First-principles data

PdK2C2 [P-3m1, #164], +0.5% uniaxial strain along [0001] / DFT (PBEsol) / strain energy E_s: 0.477 meV/atom / stress along the uniaxial loading direction (positive for tension): 1.338 GPa
alpha-tin, -3% biaxial strain in the (001) plane / GFN1-xTB (tight binding) / strain energy E_s: 11.28 meV/atom / ⟨σ_∥⟩ (tension positive): -1.736 GPa
zinc-blende CdTe [F-43m], +2% biaxial strain in the (001) plane, other dimensions held / PET-MAD-S 1.6 (machine-learned potential) / strain energy E_s: 6.515 meV/atom / ⟨σ_∥⟩ (tension positive): 1.441 GPa
CrB-type niobium monoboride [Cmcm, #63], -0.5% uniaxial strain along [010] / SevenNet-0 (machine-learned potential) / strain energy E_s: 0.234 meV/atom / stress along the uniaxial loading direction (positive for tension): -1.267 GPa
CaF2-type Ga2Pt, -2% biaxial strain in the (110) plane / DFT (PBEsol) (remark: doubtful) / strain energy E_s: 6.956 meV/atom
wurtzite indium nitride [P63mc, #186], -2.4% biaxial strain in the (0001) plane / DFT (PBE) / strain energy E_s: 14.29 meV/atom / ⟨σ_∥⟩ (tension positive): -6.037 GPa
rhombohedral CuScO2, +2% biaxial strain in the (10-10) plane / PET-MAD-S 1.6 (machine-learned potential) / strain energy E_s: 10.35 meV/atom / ⟨σ_∥⟩ (tension positive): 6.336 GPa
Ca3BN3 [P4/mmm, #123], -3.6% biaxial strain in the (001) plane / MS2 / strain energy E_s: 26.69 meV/atom / ⟨σ_∥⟩ (tension positive): -8.257 GPa
wurtzite boron nitride, +1.5% shear strain between [1-100] and [0001] / GFN1-xTB (tight binding) / strain energy E_s: 1.280 meV/atom / τ: 4.626 GPa
graphite (carbon) [P63/mmc, #194], +2.4% biaxial strain in the (0001) plane / r²SCAN+rVV10 / strain energy E_s: 36.73 meV/atom / ⟨σ_∥⟩ (tension positive): 27.75 GPa
GaBP2 [P-4m2, #115], -0.5% biaxial strain in the (001) plane / PET-MAD-S 1.6 (machine-learned potential) / strain energy E_s: 0.552 meV/atom / ⟨σ_∥⟩ (tension positive): -1.147 GPa
cubic strontium fluoride [Fm-3m, #225], -2.4% biaxial strain in the (001) plane / PBE+D3(BJ) / strain energy E_s: 8.288 meV/atom / ⟨σ_∥⟩ (tension positive): -3.346 GPa
InNaSe2 [R-3m, #166], -3.6% biaxial strain in the (0001) plane, other dimensions held / DFT (PBEsol) / strain energy E_s: 26.89 meV/atom / ⟨σ_∥⟩ (tension positive): -5.098 GPa
cubic lithium sulfide, -3% uniaxial strain along [111] / PET-OMAD-S (machine-learned potential) / strain energy E_s: 3.377 meV/atom / stress along the uniaxial loading direction (positive for tension): -2.451 GPa
cubic aluminum phosphide, +1.2% biaxial strain in the (001) plane / PBE+D3 / strain energy E_s: 2.344 meV/atom / ⟨σ_∥⟩ (tension positive): 1.502 GPa
ordered Si0.5Ge0.5 [Pmma, #51], -1.5% biaxial strain in the (001) plane / r2SCAN meta-GGA / strain energy E_s: 5.236 meV/atom / ⟨σ_∥⟩ (tension positive): -2.577 GPa